Simulation summary

With RPBE//rev-vdW-DF2, we obtain for the bond-breaking step HCHO* → HCO* + hydrogen adatom on ruthenium (0001) with a preadsorbed CH3 density of 5.9 nm⁻² (1.02 nm² cell) (remark: an adsorbed state may be short-lived) a reverse activation barrier from the separately adsorbed products of 0.77 eV.
Calculations on bond cleavage in Si2H6* to yield SiH3SiH2* and H* on Mo(110) with an acetylacetonate adlayer of 2.3 ligands nm⁻² (1.75 nm² cell, acac: acetylacetonate) with rev-vdW-DF2 (remark: this method missed its lab check on clean surfaces' barriers; an adsorbed state may be short-lived; the layer has a lower arrangement that the search missed; further bonds break past the saddle) yield a reverse activation barrier from the separately adsorbed products of 1.21 eV.